When a neutral gallium-on-magnesium antisite defect (12-fold site) in hexagonal Ga₂CuMg₆ [P-62m, #189] (27-atom cell, from the pure elements) is calculated with mBEEF (remark: doubtful: it includes the strain energy of another functional's geometry), the formation energy is -0.16 eV.

We ran r²SCAN+SOC on the neutral carbon interstitial in tetragonal Zn₃GeSb₄ [I-42m, #121] (32-atom cell, from the pure elements) (remark: doubtful: it includes the strain energy of another functional's geometry) and found that its formation energy is 3.00 eV.